Computed values

crystal, space group, case, theory, result
SnGe5Se2Te4, Cm, +2% uniaxial strain along [001], PET-OMat-S (machine-learned potential), cell volume per atom 28 Å³/atom
MgZnTe2, P3m1, -, WC, "computed direct gap Eg,dir 1.224 eV"